DFT results

compound	space group	system	functional	result
Ru2SrO6	P-31m	strained +1.5% in shear between [1-100] and [0001]	DFT (r2SCAN)	average nearest-neighbor distance 1.993 Å; shortest Sr–neighbor distance in the first coordination shell 2.513 Å; largest Sr–ligand distance in the first coordination shell 2.559 Å
Zn2CdMgTe2S2	P2	-	r²SCAN+D3(BJ)	V/N 25.8 Å³/atom
MgCaSrSe3	C2/c	-	AK13	calculated Eg 3.78 eV
orthorhombic bismuth metasilicate	Cmc21	strained +3.6% in shear between [001] and [010]	hybrid DFT (HSE06)	calculated Eg 4.01 eV